Simulation summary

r2SCAN run on orthorhombic CuAuS (Cmcm, No. 63) finished: number of 3d electrons per copper atom in filled states = 9.8, occupied Cu 3d band center relative to the valence band maximum = -1.92 eV, number of 5d electrons per gold atom in filled states = 9.6, occupied Au 5d band center relative to the valence band maximum = -3.93 eV, number of 3p electrons per sulfur atom in filled states = 4.8, occupied S 3p band center relative to the valence band maximum = -4.52 eV
r2SCAN run on orthorhombic CaGaO(BO3) (Ccc2, No. 37) finished: number of 2p electrons per oxygen atom in filled states = 5.0, occupied O 2p band center relative to the valence band maximum = -2.03 eV
r2SCAN run on tetragonal Ca3LaZn4 (P4/mmm, No. 123) finished: number of 5d electrons per lanthanum atom in filled states = 2.9, mean energy of the filled lanthanum 5d states measured from the Fermi level = -1.54 eV, number of 4f electrons per lanthanum atom in filled states = 0.2, mean energy of the filled lanthanum 4f states measured from the Fermi level = -0.88 eV, number of 3d electrons per zinc atom in filled states = 10, mean energy of the filled zinc 3d states measured from the Fermi level = -7.19 eV
r2SCAN run on Ta4NbRh (Cmmm) finished: number of 5d electrons per tantalum atom in filled states = 3.9, mean energy of the filled tantalum 5d states measured from the Fermi level = -2.21 eV, number of 4d electrons per niobium atom in filled states = 4.5, mean energy of the filled niobium 4d states measured from the Fermi level = -1.82 eV, number of 4d electrons per rhodium atom in filled states = 8.1, mean energy of the filled rhodium 4d states measured from the Fermi level = -3.55 eV
r2SCAN run on monoclinic Ba2Gd2Si4O13 (C2/c, No. 15) finished: number of 5p electrons per barium atom in filled states = 5.9, occupied Ba 5p band center relative to the valence band maximum = -10.18 eV, number of 5d electrons per gadolinium atom in filled states = 1.2, occupied Gd 5d band center relative to the valence band maximum = -2.71 eV, number of 4f electrons per gadolinium atom in filled states = 7.1, occupied Gd 4f band center relative to the valence band maximum = -2.08 eV
r2SCAN run on monoclinic Ir2Zn6Ga (C2/m, No. 12) finished: number of 4p electrons per gallium atom in filled states = 2.8, mean energy of the filled gallium 4p states measured from the Fermi level = -4.95 eV
r2SCAN run on La3Pd7Au2 (R-3m) finished: number of 5d electrons per gold atom in filled states = 9.6, mean energy of the filled gold 5d states measured from the Fermi level = -4.82 eV
r2SCAN run on orthorhombic Sc4GeCBi (Cmcm, No. 63) finished: number of 2p electrons per carbon atom in filled states = 3.5, mean energy of the filled carbon 2p states measured from the Fermi level = -3.21 eV, number of 6s electrons per bismuth atom in filled states = 1.6, mean energy of the filled bismuth 6s states measured from the Fermi level = -11.92 eV, number of 6p electrons per bismuth atom in filled states = 4.0, mean energy of the filled bismuth 6p states measured from the Fermi level = -3.43 eV
r2SCAN run on hexagonal Y2InN (P63/mmc, No. 194) finished: number of 2p electrons per nitrogen atom in filled states = 4.1, mean energy of the filled nitrogen 2p states measured from the Fermi level = -3.62 eV
r2SCAN run on tetragonal Mg3Ag4In (P4/mmm, No. 123) finished: number of 4d electrons per silver atom in filled states = 9.9, mean energy of the filled silver 4d states measured from the Fermi level = -5.47 eV, number of 5s electrons per indium atom in filled states = 1.5, mean energy of the filled indium 5s states measured from the Fermi level = -6.06 eV, number of 5p electrons per indium atom in filled states = 3.2, mean energy of the filled indium 5p states measured from the Fermi level = -3.05 eV
r2SCAN run on trigonal Ba2PdPtO6 (P-3m1, No. 164) finished: number of 5p electrons per barium atom in filled states = 5.9, occupied Ba 5p band center relative to the valence band maximum = -11.73 eV, number of 4d electrons per palladium atom in filled states = 7.9, occupied Pd 4d band center relative to the valence band maximum = -4.12 eV, number of 5d electrons per platinum atom in filled states = 7.7, occupied Pt 5d band center relative to the valence band maximum = -3.82 eV
r2SCAN run on monoclinic Zr(AsO4)F (C2/m, No. 12) finished: number of 2p electrons per oxygen atom in filled states = 4.9, occupied O 2p band center relative to the valence band maximum = -2.17 eV, number of 2p electrons per fluorine atom in filled states = 5.6, occupied F 2p band center relative to the valence band maximum = -2.81 eV
r2SCAN run on tetragonal Ca2NiPd4Ge3 (P-4m2, No. 115) finished: number of 3d electrons per nickel atom in filled states = 9.0, mean energy of the filled nickel 3d states measured from the Fermi level = -1.20 eV, number of 4d electrons per palladium atom in filled states = 9.3, mean energy of the filled palladium 4d states measured from the Fermi level = -3.70 eV, number of 4s electrons per germanium atom in filled states = 1.5, mean energy of the filled germanium 4s states measured from the Fermi level = -9.00 eV
r2SCAN run on rhombohedral Rb2Cd3ScF12 (R-3m, No. 166) finished: number of 4p electrons per rubidium atom in filled states = 6.0, mean energy of the filled rubidium 4p states measured from the Fermi level = -8.06 eV, number of 4d electrons per cadmium atom in filled states = 9.9, mean energy of the filled cadmium 4d states measured from the Fermi level = -5.02 eV, number of 3d electrons per scandium atom in filled states = 1.0, mean energy of the filled scandium 3d states measured from the Fermi level = -2.29 eV
r2SCAN run on monoclinic Sr2Rh2Sn (C2/c, No. 15) finished: number of 4d electrons per rhodium atom in filled states = 8.7, mean energy of the filled rhodium 4d states measured from the Fermi level = -1.90 eV, number of 5s electrons per tin atom in filled states = 1.6, mean energy of the filled tin 5s states measured from the Fermi level = -7.61 eV, number of 5p electrons per tin atom in filled states = 3.1, mean energy of the filled tin 5p states measured from the Fermi level = -2.68 eV
r2SCAN run on tetragonal La2Cu2O2SeS (P4mm, No. 99) finished: number of 2p electrons per oxygen atom in filled states = 4.7, occupied O 2p band center relative to the valence band maximum = -3.54 eV, number of 4p electrons per selenium atom in filled states = 4.8, occupied Se 4p band center relative to the valence band maximum = -3.40 eV, number of 3p electrons per sulfur atom in filled states = 4.9, occupied S 3p band center relative to the valence band maximum = -3.98 eV
r2SCAN run on Bi12ZnO20 (I23) finished: number of 6s electrons per bismuth atom in filled states = 1.7, mean energy of the filled bismuth 6s states measured from the Fermi level = -8.17 eV, number of 6p electrons per bismuth atom in filled states = 1.4, mean energy of the filled bismuth 6p states measured from the Fermi level = -3.41 eV, number of 3d electrons per zinc atom in filled states = 9.9, mean energy of the filled zinc 3d states measured from the Fermi level = -4.48 eV
r²SCAN+U run on La3LuCu2O8 (P4mm) finished: number of 5d electrons per lanthanum atom in filled states = 1.2, occupied La 5d band center relative to the valence band maximum = -2.28 eV, number of 4f electrons per lanthanum atom in filled states = 0.2, occupied La 4f band center relative to the valence band maximum = -1.23 eV, number of 5d electrons per lutetium atom in filled states = 1.2, occupied Lu 5d band center relative to the valence band maximum = -2.39 eV
r2SCAN run on SrAu2P4 (Fddd) finished: number of 5d electrons per gold atom in filled states = 9.6, occupied Au 5d band center relative to the valence band maximum = -4.96 eV, number of 3p electrons per phosphorus atom in filled states = 3.6, occupied P 3p band center relative to the valence band maximum = -4.16 eV
r2SCAN run on tetragonal Cu9SbAs2S12 (I-42m, No. 121) finished: number of 3d electrons per copper atom in filled states = 9.7, mean energy of the filled copper 3d states measured from the Fermi level = -2.35 eV, number of 5s electrons per antimony atom in filled states = 1.5, mean energy of the filled antimony 5s states measured from the Fermi level = -11.15 eV, number of 5p electrons per antimony atom in filled states = 2.5, number of 4s electrons per arsenic atom in filled states = 1.6
r²SCAN+rVV10 run on Cd5TeS4 (P3m1) finished: number of 3p electrons per sulfur atom in filled states = 5.2, occupied S 3p band center relative to the valence band maximum = -3.41 eV
r2SCAN run on Au5AlSn2 (C2/m) finished: number of 5p electrons per tin atom in filled states = 2.6, mean energy of the filled tin 5p states measured from the Fermi level = -3.73 eV
r²SCAN+rVV10 run on triclinic Fr2CuAsS4 (P-1, No. 2) finished: number of 3d electrons per copper atom in filled states = 9.7, occupied Cu 3d band center relative to the valence band maximum = -1.44 eV, number of 4s electrons per arsenic atom in filled states = 1.4, occupied As 4s band center relative to the valence band maximum = -13.26 eV, number of 4p electrons per arsenic atom in filled states = 2.7, number of 3p electrons per sulfur atom in filled states = 4.8
r2SCAN run on orthorhombic Ba3Al (Pnma, No. 62) finished: number of 5p electrons per barium atom in filled states = 6.0, mean energy of the filled barium 5p states measured from the Fermi level = -14.52 eV, number of 3p electrons per aluminum atom in filled states = 3.4, mean energy of the filled aluminum 3p states measured from the Fermi level = -0.75 eV
r²SCAN+rVV10 run on triclinic RbSb2Se4 (P-1, No. 2) finished: number of 4p electrons per rubidium atom in filled states = 6.0, occupied Rb 4p band center relative to the valence band maximum = -11.00 eV, number of 5s electrons per antimony atom in filled states = 1.8, occupied Sb 5s band center relative to the valence band maximum = -8.62 eV, number of 5p electrons per antimony atom in filled states = 2.6, number of 4p electrons per selenium atom in filled states = 4.5
r²SCAN+rVV10 run on triclinic RbAuI2Br6 (P-1, No. 2) finished: number of 4p electrons per bromine atom in filled states = 5.3, occupied Br 4p band center relative to the valence band maximum = -1.92 eV
r²SCAN+rVV10 run on Ba3AgI2 (C2/m) finished: number of 4d electrons per silver atom in filled states = 9.9, mean energy of the filled silver 4d states measured from the Fermi level = -4.95 eV, number of 5p electrons per barium atom in filled states = 6.0, mean energy of the filled barium 5p states measured from the Fermi level = -14.76 eV, number of 5p electrons per iodine atom in filled states = 5.7, mean energy of the filled iodine 5p states measured from the Fermi level = -5.26 eV
r2SCAN run on tetragonal Ag2Au4Sb (I4/mmm, No. 139) finished: number of 5p electrons per antimony atom in filled states = 3.3, mean energy of the filled antimony 5p states measured from the Fermi level = -3.63 eV
r2SCAN run on orthorhombic MoCrNiRh (Pmmm, No. 47) finished: number of 4d electrons per rhodium atom in filled states = 8.2, mean energy of the filled rhodium 4d states measured from the Fermi level = -3.38 eV
r²SCAN+rVV10 run on rhombohedral K4BiPu3S8 (R-3m, No. 166) finished: number of 3p electrons per potassium atom in filled states = 6.0, occupied K 3p band center relative to the valence band maximum = -14.13 eV, number of 6s electrons per bismuth atom in filled states = 1.9, occupied Bi 6s band center relative to the valence band maximum = -10.44 eV, number of 6p electrons per bismuth atom in filled states = 2.1, number of 6d electrons per plutonium atom in filled states = 2.0
r2SCAN run on tetragonal AcOsAl4Si2 (P4/mmm, No. 123) finished: number of 3p electrons per aluminum atom in filled states = 1.9, mean energy of the filled aluminum 3p states measured from the Fermi level = -4.08 eV, number of 3p electrons per silicon atom in filled states = 2.9, mean energy of the filled silicon 3p states measured from the Fermi level = -3.61 eV
r2SCAN run on hexagonal Hf3Ti3CoAs2 (P-62m, No. 189) finished: number of 5d electrons per hafnium atom in filled states = 3.2, mean energy of the filled hafnium 5d states measured from the Fermi level = -2.21 eV, number of 3d electrons per titanium atom in filled states = 2.9, mean energy of the filled titanium 3d states measured from the Fermi level = -1.51 eV, number of 3d electrons per cobalt atom in filled states = 7.8, mean energy of the filled cobalt 3d states measured from the Fermi level = -2.17 eV